With r²SCAN, we obtain for amorphous Ge6Te60Se34 a static dielectric constant of 20.788.